[DFT (PBEsol)] (100) ordered Hf0.5Zr0.5O2 surface (P2_1), 10.1 Å film: E_vac − E_CBM = 3.77 eV
[B3LYP] (11-20) wurtzite indium mononitride surface (P6_3mc), 7.2 Å film: E_vac − E_CBM = 4.50 eV [experiment: InN (P63mc): electron affinity 5.8 eV (approximate)]
[HSE06@PBE] (11-20) BeSTeZn surface (R3m), 3.9 Å film: E_vac − E_CBM = 2.50 eV
[DFT (PBEsol)] lead titanium chloride PbTiCl6 (R3), two-dimensional structure, 2 layers (remark: doubtful: the cells may differ in a second way, such as a distortion that only some of them made, so their differences needn't come from the stated change): E_vac − E_CBM = 5.71 eV
[DFT (PBE)] Y3In2N5 (R-3m), (11-20) surface, 3.4 Å film: E_vac − E_CBM = 3.02 eV
[rev-vdW-DF2] rhombohedral chromic chloride, two-dimensional structure, 1 layer: E_vac − E_CBM = 4.99 eV
[r2SCAN meta-GGA] CuTlSe2 (I-42d), (110) surface, 8.3 Å film: E_vac − E_CBM = 4.77 eV
[optB86b-vdW] Hf2PS2Cl (Pm), sheet, 2 layers (remark: doubtful): E_vac − E_CBM = 5.35 eV
[HSE06@PBE] (110) zircon-type lutetium(III) phosphate surface (I4_1/amd), 9.6 Å film: E_vac − E_CBM = 2.35 eV
[DFT (PBEsol)] yttrium scandium aluminum nitride YScAlN3 (P3m1), (11-20) slab, 6.3 Å film: E_vac − E_CBM = 2.06 eV
[DFT (PBE)] (100) beta-AlGaO3 surface, 17.5 Å film: E_vac − E_CBM = 3.56 eV
[PBE0@PBE] alpha-quartz GeO2 (P3221), (0001) surface, 9.6 Å film: E_vac − E_CBM = 3.97 eV
[DFT-LDA] wurtzite InAs (P63mc), (11-20) surface, 4.3 Å film: E_vac − E_CBM = 3.82 eV [experiment: InAs (F-43m): electron affinity 4.9 eV (300 K)]
[HSE06@PBE] indium monophosphide, (110) thin film, about 10 Å thick: E_vac − E_CBM = 3.88 eV
[HSE06@PBE] (11-20) CdSeTeZn surface (P3m1), 8.6 Å film: E_vac − E_CBM = 3.57 eV
[DFT (PBE)] S5SeW3 (Cm), two-dimensional structure, 2 layers (remark: doubtful): E_vac − E_CBM = 3.66 eV
[DFT (PBE)] zinc-blende CdS (F-43m), (110) surface, 10.5 Å film: E_vac − E_CBM = 4.42 eV [experiment: CdS (P63mc): electron affinity 4.5 eV (approximate value)]
[PBE+D3(BJ)] Mg2H2O3 (P-3m1), sheet, 2 layers: E_vac − E_CBM = 1.01 eV
[rev-vdW-DF2] GeSb2Se4 (R3m), sheet, 1 layer (remark: doubtful): E_vac − E_CBM = 5.77 eV
[LAK] (110) thortveitite-type cadmium diarsenate surface, 16.4 Å film: E_vac − E_CBM = 5.10 eV
[HSE06@PBE] (100) ordered Ge0.8Si0.2 surface (C2/m), 17.1 Å film, hydrogen-capped: E_vac − E_CBM = 3.40 eV
[PBE+D3(BJ)] SSeW (P-3m1), two-dimensional structure, 1 layer (remark: doubtful): E_vac − E_CBM = 3.94 eV
[RPBE] CuGaPCl (R3m), (11-20) surface, 3.9 Å film: E_vac − E_CBM = 3.27 eV
[HSE06 hybrid DFT] α-quartz SiO2 (P3221), (0001) surface, 9.1 Å film: E_vac − E_CBM = 4.23 eV [experiment: SiO2 (amorphous): electron affinity 0.9 eV (298 K)]